crystal & space group & case & method & remark & result \\
\hline
Ba2MgGa2P4 & C2/m & electron carriers & HSE06+SOC & - & thermopower S with 1e+18 carriers/cm³ at 900 K -365 μV K⁻¹; thermopower S with 1e+19 carriers/cm³ at 900 K -452 μV K⁻¹; thermopower S with 1e+20 carriers/cm³ at 900 K -262 μV K⁻¹; thermopower S with 1e+21 carriers/cm³ at 900 K -69 μV K⁻¹ \\
Ba3Sc(CO3)F7 & Cmcm & electron carriers & r2SCAN+SOC & The electrons are so heavy that they may hop rather than move in bands, which the calculation assumes & thermopower S with 1e+18 carriers/cm³ at 900 K -827 μV K⁻¹; thermopower S with 1e+19 carriers/cm³ at 900 K -629 μV K⁻¹; thermopower S with 1e+20 carriers/cm³ at 900 K -430 μV K⁻¹; thermopower S with 1e+21 carriers/cm³ at 900 K -227 μV K⁻¹ \\
MgHgSe2 & R3m & electron carriers & r2SCAN+SOC & The undoped crystal's own electrons and holes change the coefficient by 10 μV/K or more up to 10¹⁸ per cm³ at 900 K, and the second set's often at heavier doping and lower temperature too. Those values hang on the gap, and on giving electrons and holes the same relaxation time. r2SCAN usually makes a gap too narrow. HSE06 gives these bands a gap of 1.00 eV & thermopower S with 1e+18 carriers/cm³ at 900 K -291 μV K⁻¹; thermopower S with 1e+19 carriers/cm³ at 900 K -163 μV K⁻¹ \\
Tl2Sr(SeO4)2 & R-3m & electron carriers & r2SCAN+SOC & - & thermopower S with 1e+18 carriers/cm³ at 900 K -645 μV K⁻¹; thermopower S with 1e+19 carriers/cm³ at 900 K -447 μV K⁻¹; thermopower S with 1e+20 carriers/cm³ at 900 K -257 μV K⁻¹; thermopower S with 1e+21 carriers/cm³ at 900 K -115 μV K⁻¹ \\